r2SCAN+D4 run on rubidium zinc phosphide RbZnP (#194) finished: formation energy per atom = -0.53 eV/atom
DFT-HSE06 run on intermetallic LaCo2Ga5 (#71) (remark: doubtful: it includes the strain energy of another functional's geometry) finished: formation energy per atom = -0.34 eV/atom